Calculations on a complex of P-site O and P-site O (O_P–O_P) in cubic indium monophosphide (space group No. 216) (defect charge of 0) with r2SCAN meta-GGA yield a q_Bader(P) averaged over 2 atoms 6.3 Å from the defect center of -0.83 e. With LDA on r²SCAN+rVV10 geometries, we obtain for a shorted metal-ferroelectric-metal structure of Pca2_1 Hf0.5Zr0.5O2(111) with Ru(0001) as top and bottom electrodes (6 cation planes thick, ordered alloy, hcp Ru strained to fit the film, abrupt single-domain model, polarization counted from cubic fluorite, with Nb in place of the metal of the electrode's first plane at its top interface, at the bottom electrode) (remark: the same calculation in r2SCAN+rVV10 missed its lab check; includes any change in the interface's bonding) an n-type SBH difference between polarization states (away from minus toward the electrode) of -0.22 eV. With ωB97M-V/SMD//B3LYP-D4 with no outer waters and a literature proton hydration energy, we obtain for the aqueous half-reaction [WOF2(OH)2]⁻ + H2O + e⁻ ⇌ [WF2(OH)4]²⁻ (remark: this method missed its lab check; the method's mean absolute error on like measurements is 0.49 V) a standard potential E° vs. SHE of -1.56 V. With DD-r²SCAN, we obtain for a complex of Ge-site P and a Si vacancy defect (P_Ge–Vac_Si) in zinc-blende Si0.5Ge0.5 (space group No. 216) (chemically ordered alloy, total spin moment of 2 μ_B in the -1 charge state and 1 μ_B in the -2 charge state) (remark: the spin is unsure; such values missed their lab check) an emission bandwidth at 0 K for hole capture by a center of charge -2 of 0.11 eV. With PBEsol ΔSCF on r²SCAN+rVV10 geometries, we obtain for a Cl atom (bonded to In of the surface) of reacted HCl (split into Cl (on In) and H (on As)) on clean In0.5Ga0.5As(110) (0.69 nm⁻² coverage) (remark: its lab check passed, but had no case like this; the alloy is an ordered stand-in; other products may be lower) a Cl 2p3/2 BE (vs. E_vac of the adsorbate-free surface, one-point calibration to experiment) of 202.39 eV. Calculations on the gas-phase protolysis GeH4 + CH3CH2OH → GeH3OCH2CH3 + H2 with ωB97X-D3(BJ) yield a Ge-O distance (new bond, first product) of 1.78 Å, a Ge-O Mayer BO (bond formed, product 1) of 0.99, a charge on Ge in the first product from Hirshfeld population analysis of 0.37 e, a length of the hydrogen–hydrogen bond formed in the second reaction product of 0.76 Å and a Mayer bond order of the new H-H bond in the second product of 1.00. Calculations on Ni_Ga at the As core of the 90° Shockley partial dislocation in cubic gallium monoarsenide (space group No. 216) (Burgers vector 1/6⟨112⟩, line along ⟨110⟩, glide plane (111), core structure: glide set, with the double-period reconstruction, one defect per 16.0 Å of line) with r2SCAN meta-GGA yield a nearest-neighbor distance of Ni in bulk, q = -1 of 2.35 Å, a Löwdin atomic charge on Ni in the bulk (q = -1) of 0.81 e and a Hirshfeld moment on the Ni atom in the bulk crystal (q = -1) of 1.25 μ_B. With r²SCAN on HSE06 geometries, we obtain for a complex of Si-site Zr and the O self-interstitial (Zr_Si–O_i) in quartz (silicon(IV) oxide) (space group No. 154) (charge +1, spin 1/2, about C1 symmetry, nucleus: O with 1 Si at 1.61 Å and 1 Zr at 1.92 Å, 2.63 Å from the atom with the most spin) a ¹⁷O quadrupole coupling constant of -2.44 MHz and a spin-up minus spin-down electron count in the atom's Voronoi cell of 0.026 electrons. With transition-state theory with Eckart tunneling on ωB97M-V//ωB97X-D3(BJ), we obtain for the gas-phase protolysis TaHCp2Cl2 + HCl → TaCp2Cl3 + H2 (remark: this method missed its lab check on rates) a decadic logarithm of the reaction rate constant in cm³ per molecule per second at 100 °C in the high-pressure limit of -28.4, a decadic logarithm of the reaction rate constant in cm³ per molecule per second at 200 °C in the high-pressure limit of -25.3, a decadic logarithm of the reaction rate constant in cm³ per molecule per second at 300 °C in the high-pressure limit of -23.3 and a decadic logarithm of the reaction rate constant in cm³ per molecule per second at 400 °C in the high-pressure limit of -21.8. With r²SCAN+rVV10, we obtain for the band of the symmetric C-H stretch of CH3 bonded to N (one mode per cell) at the reacting site after the step SiMe3(NMe2) → SiMe3* + NMe2* on adsorbate-free β-Si3N4(0001) surface (A_cell = 1.5 nm²) (remark: such values missed their lab check in r2SCAN+rVV10; the product may have lower forms) a band position (harmonic approximation) of 2976 cm⁻¹, an anharmonicity-corrected wavenumber (Morse model) of 2841 cm⁻¹ and a harmonic wavenumber with deuterium substituted for hydrogen of 2141 cm⁻¹. With binary-encounter-Bethe (BEB) theory on G0W0 levels//ωB97X-D3(BJ), we obtain for gaseous MgBr(NH2) (name: amidobromomagnesium) (remark: not checked against measurements) an electron-impact total ionization cross section (TICS) at 70 eV of 10.1 Å², an electron-impact total ionization cross section (TICS) at 100 eV of 9.44 Å², an electron-impact total ionization cross section (TICS) at 200 eV of 7.08 Å², an electron-impact total ionization cross section (TICS) at 500 eV of 3.97 Å² and an electron-impact total ionization cross section (TICS) at 1000 eV of 2.36 Å². With r²SCAN+rVV10, we obtain for Pd atom adsorbed on the surface of a freestanding 1T-ZrSe2 monolayer (remark: not checked against measurements) a neutral-state formation energy with face-centred cubic palladium as the reference phase of 0.53 eV. Calculations on H atom transfer from adsorbed SiH2 to the Si-terminated (112) surface of tetragonal MoSi2, leaving SiH* with RPBE//rev-vdW-DF2 yield a reaction barrier measured from the adsorbed reactant of 0.64 eV. Calculations on the second intermediate in the aqueous cleavage of the Si-O bond of Si(OSiH3)F2-OSiH3 (a cluster model of SiO2) by water (2 further explicit waters, in pure water, associative path; at this point: adduct) with ωB97M-V/SMD//B3LYP-D4 yield a bond order (Wiberg) of the Si–O linkage to the departing fragment of 0.69, an IAO net charge q(Si) of the central atom of 1.95 e and a partial charge on the leaving oxygen from intrinsic atomic orbital analysis of -1.02 e. Calculations on wurtzite ZnS with Ca on 41.7% of the cation sites (stress-free, one quasi-random Zn28Ca20S48 cell, single domain) with r2SCAN meta-GGA (remark: not checked against measurements; uncertain, as one strain is very soft) yield a piezoelectric coefficient d33 of 43.1 pm/V, a piezoelectric coefficient d31 of -18.0 pm/V and a piezoelectric coefficient d15 of -5.4 pm/V. Calculations on the reaction Hf-N + H2 → Hf-H + H-N of one molecule with one Hf-N bond in a-Hf2Si2O5N2 (lowest value found among bonds of this type) with rev-vdW-DF2 on r²SCAN+rVV10 geometries (remark: the same calculation in r2SCAN+rVV10 missed its lab check on reaction energies; a learned potential made the glass; the search is unsure in glasses with a metal; the attacked bond doesn't fully break) yield a ΔEr with respect to the isolated gas molecule and the empty glass host (exothermic if < 0) of -0.29 eV. Calculations on Be on Ga's site next to Cl on O's site in β-Ga2O3 (space group C2/m) (charge +2, at a 4-fold site of Ga and a 3-fold site of O, C1 symmetry) with PBEsol at r²SCAN's lattice (remark: the ground state's spin is unsure) yield an average distance between the defect Be atom and 3 neighboring O atoms of 1.597 Å and a Cl–O bond length at the defect of 1.688 Å. With r²SCAN+rVV10, we obtain for a single Os adatom on Ir(100) a closest Ir separation at the energetically most favourable adsorption site of 2.47 Å, an elevation above the unadsorbed surface's outermost atom at the energetically lowest site of 1.60 Å, a QTAIM (Bader) charge at the minimum-energy site of 0.18 e and an abs(μ_spin) on the adatom (Hirshfeld, lowest site) of 1.47 μ_B. With r2SCAN meta-GGA, we obtain for Br diffusing interstitially in cubic platinum (space group No. 225) (highest TS for 3D diffusion, Br coordination: 8 Pt, off-lattice host Pt) (remark: run without spin, though r2SCAN would give the crystal moments) a partial charge on bromine from Bader analysis of 0.12 e and a V_Bader(Br) of 13.3 Å³. With rev-vdW-DF2 on r²SCAN+rVV10 geometries, we obtain for one C atom on free-standing monolayer h-BN with a four-atom hole (one B and its three neighbours) (at the transition state for passing through) (remark: bonds of the sheet break open; the top is no saddle, but the path's highest minimum) a total spin magnetic moment of 2 μ_B. Calculations on Hf-site Sc (Sc_Hf) in polar orthorhombic hafnium(IV) oxide (space group No. 29) (overall spin moment 2 μB when the defect charge is +1, 1 μB when it is 0) with r2SCAN meta-GGA (remark: the same atoms are lower as another defect; one charge would lose its carrier to a band; such energies were too low in their lab check) yield a vertical PL energy, conduction band electron captured by the defect at q = +1 of 4.24 eV and a vertical hole photoionization energy of the defect in charge state +1 of 0.70 eV. With r2SCAN meta-GGA, we obtain for Al-substituted ZnTe (F-43m, 3.12% Al occupancy on the Zn site, 5.6×10²⁰ cm⁻³) (neutral dopant repeated periodically, cell clamped at the dopant-free r2SCAN+rVV10 lattice, SO coupling ignored) (remark: the same calculation in HSE06 missed its lab check; the sampled k-points may miss some valleys) a blue shift of the absorption edge of the undoped host at the same electron concentration in jellium of 0.623 eV, an optical effective mass m*_opt of the dopant-free host with as many extra electrons and a uniform neutralizing background of 0.251 m₀ and an unscreened ħω_p (undoped host, same electron count, jellium background) of 1.75 eV. Calculations on an O atom (bonded to 2 In and 1 Ga at 1.83 to 2.13 Å) in a-In–Ga–Zn–O with cation ratio In:Ga:Zn = 2:3:1 (defect-free, melt-quenched sample 6) with r2SCAN meta-GGA (remark: such values missed their lab check; a learned potential made the glass) yield a ¹⁷O quadrupolar coupling constant C_Q of 4.98 MHz and an asymmetry parameter η of the electric field gradient tensor of 0.32. With HSE06 hybrid DFT, we obtain for a complex of La-site Ge and H at an interstitial site (Ge_La–H_i) in hexagonal lanthanum sesquioxide (space group No. 164) (charge +1, spin 1/2, about Cs symmetry, nucleus: O with 1 Ge at 1.88 Å and 3 La at 2.52 to 2.60 Å, 1.88 Å from the atom with the most spin) (remark: this charge is never the stable one) a ¹⁷O A_iso of -88.4 MHz, an anisotropic part b of the ¹⁷O hyperfine interaction (A∥ = a_iso + 2b) of -18.0 MHz, a ¹⁷O quadrupole coupling constant of -4.85 MHz, a ηQ of 0.09, a spin-up minus spin-down electron count in the atom's Voronoi cell of 0.122 electrons and a local s-channel spin population (PAW-sphere projection) of 0.010 electrons.